| Formula | Case | Theory | Remark | ⁷¹Ga quadrupolar coupling constant C_Q [MHz] |
|---|---|---|---|---|
| amorphous InGaZnO4 with a low mass density of 5.53 g cm⁻³ | Ga atom (bonded to 4 O; 3.88 Å from the defect) at an O vacancy holding two H (charge +2; as one H on metal and a hydroxyl; the missing O was bonded to 1 In and 2 Ga; nearest metals Ga at 1.7 Å, In at 2.2 Å, Ga at 2.5 Å, Zn at 3.0 Å and Ga at 3.5 Å) | HSE06 on r2SCAN geometries | such values missed their lab check; a learned potential made the glass | -10.7 |